| compound | case | functional | total net spin on aluminum atoms [electrons] | total net spin on gallium atoms [electrons] | total net spin on oxygen atoms [electrons] |
|---|---|---|---|---|---|
| sapphire (alumina) | vacancy–Ga complex (V(O)–Ga(Al)), -1 charge state, S = 1/2, symmetry close to C1 | HSE06 | 0.39 | 0.29 | 0.31 |